Calculated properties

Formula & Space group & Theory & Remark & Mixing energy relative to InSb$_{2}$Te$_{4}$ and InSb$_{2}$Se$_{4}$ in the R$\bar{3}$m structure [meV per atom] \\
\hline
InSb$_{2}$Te$_{2}$Se$_{2}$ & P2/m & LDA & doubtful: it includes the strain energy of another functional's geometry & 15.70 \\